dissociation of adsorbed MoOI into adsorbed MoO and I on Mo(111)
functional: harmonic transition-state theory on optB88-vdW//rev-vdW-DF2
remark: the same calculation in rev-vdW-DF2 missed its lab check on barriers
log10 kf(200 °C) in s⁻¹: 6.6
log10 kf(300 °C) in s⁻¹: 7.5
log10 kf(400 °C) in s⁻¹: 8.2
log10 of the reverse rate coefficient in s⁻¹ per surface site at 300 °C, for unit coverages of the reacting species: 6.8

conversion of the ring species cyclo[C(CCH₂)CHCH(O)CHCH]* to cyclo[C(CCH)CHCH(O)CHCH]* with release of H* onto Ru(101̄1)
functional: harmonic transition-state theory on RPBE//rev-vdW-DF2
log10 kf(200 °C) in s⁻¹: 9.7
log10 kf(300 °C) in s⁻¹: 10.3
log10 kf(400 °C) in s⁻¹: 10.8
log10 of the reverse rate coefficient in s⁻¹ per surface site at 300 °C, for unit coverages of the reacting species: 6.8

elementary step CH₃CHCH* + * → CH₃CCH* + H* on CoSi₂(111) with Si termination
functional: harmonic transition-state theory on optB88-vdW//rev-vdW-DF2
remark: the same calculation in rev-vdW-DF2 missed its lab check on barriers
log10 kf(200 °C) in s⁻¹: 3.4
log10 kf(300 °C) in s⁻¹: 5.1
log10 kf(400 °C) in s⁻¹: 6.3
log10 of the reverse rate coefficient in s⁻¹ per surface site at 300 °C, for unit coverages of the reacting species: 3.8

the reaction Rh(acac)(CO)2* → Rh(CO)2* + acac* on Rh(111) precovered with 5.1 H per nm², 1.57 nm² cell, acac: acetylacetonate
functional: harmonic transition-state theory on r2SCAN+rVV10//rev-vdW-DF2
remark: the same calculation in rev-vdW-DF2 missed its lab check on clean surfaces' barriers; DFT didn't follow the whole path; the slab's lower magnetic state isn't used; may be too fast, as any rise to the separated fragments isn't counted
log10 kf(200 °C) in s⁻¹: 2.9
log10 kf(300 °C) in s⁻¹: 4.7
log10 kf(400 °C) in s⁻¹: 6.0
log10 of the reactive sticking probability at 300 °C, assuming no blocking by the layer: 0.0

reaction Ir(Cp)* + H* → Ir* + CpH* on Ir(211)
functional: harmonic transition-state theory on rev-vdW-DF2
remark: this method missed its lab check on barriers; the saddle is mainly another motion than the bond's breaking
lg(kf/s⁻¹) at 200 °C, site-normalised, unit coverages: -4.6
lg(kf/s⁻¹) at 300 °C, site-normalised, unit coverages: -1.7
lg(kf/s⁻¹) at 400 °C, site-normalised, unit coverages: 0.4
log10 of the reverse rate coefficient in s⁻¹ per surface site at 300 °C, for unit coverages of the reacting species: 2.1

reaction MoO2Cl2* + SiCl3* → MoO2Cl* + SiCl4* on Mo/Si-terminated tetragonal MoSi2(110)
functional: harmonic transition-state theory on RPBE//rev-vdW-DF2
lg(kf/s⁻¹) at 200 °C, site-normalised, unit coverages: 6.2
lg(kf/s⁻¹) at 300 °C, site-normalised, unit coverages: 7.4
lg(kf/s⁻¹) at 400 °C, site-normalised, unit coverages: 8.3
log10 of the reverse rate coefficient in s⁻¹ per surface site at 300 °C, for unit coverages of the reacting species: 10.1

adsorbed Si₂H₆ + adsorbed Cl → adsorbed SiH₃SiH₂ + adsorbed HCl on Si-terminated tetragonal WSi₂(112)
functional: harmonic transition-state theory on optB88-vdW//rev-vdW-DF2
remark: the same calculation in rev-vdW-DF2 missed its lab check on barriers; a lower path, on which other bonds change too, may exist
lg(kf/s⁻¹) at 200 °C, site-normalised, unit coverages: -3.1
lg(kf/s⁻¹) at 300 °C, site-normalised, unit coverages: -0.5
lg(kf/s⁻¹) at 400 °C, site-normalised, unit coverages: 1.4
log10 of the reverse rate coefficient in s⁻¹ per surface site at 300 °C, for unit coverages of the reacting species: 4.7

SiBr₂N(CH₃)₂* → N(CH₃)₂* + SiBr₂* on TiSi₂(021) (C49, Si-term., a < c < b)
functional: harmonic transition-state theory on optB88-vdW//rev-vdW-DF2
remark: the same calculation in rev-vdW-DF2 missed its lab check on barriers
log10 kf(200 °C) in s⁻¹: 9.5
log10 kf(300 °C) in s⁻¹: 10.2
log10 kf(400 °C) in s⁻¹: 10.6
log10 of the reverse rate coefficient in s⁻¹ per surface site at 300 °C, for unit coverages of the reacting species: 7.2

reaction Ni(tmeda)Cl2* + H* → Ni(tmeda)Cl* + HCl* on Ni/Si-terminated NiSi(111), tmeda: tetramethylethylenediamine
functional: harmonic transition-state theory on optB88-vdW//rev-vdW-DF2
remark: the same calculation in rev-vdW-DF2 missed its lab check on barriers; only an estimate, as no saddle converged; further bonds break past the saddle
lg(kf/s⁻¹) at 200 °C, site-normalised, unit coverages: 1.0
lg(kf/s⁻¹) at 300 °C, site-normalised, unit coverages: 3.0
lg(kf/s⁻¹) at 400 °C, site-normalised, unit coverages: 4.5
log10 of the reverse rate coefficient in s⁻¹ per surface site at 300 °C, for unit coverages of the reacting species: 2.7

the reaction cyclo[C(O)CH2CHCHCHCHCHCH]* + O* → cyclo[C(O)CHCHCHCHCHCHCH]* + OH* on Cu(111)
functional: harmonic transition-state theory on rev-vdW-DF2
remark: this method missed its lab check on barriers
lg(kf/s⁻¹) at 200 °C, site-normalised, unit coverages: 6.8
lg(kf/s⁻¹) at 300 °C, site-normalised, unit coverages: 7.9
lg(kf/s⁻¹) at 400 °C, site-normalised, unit coverages: 8.7
log10 of the reverse rate coefficient in s⁻¹ per surface site at 300 °C, for unit coverages of the reacting species: 4.0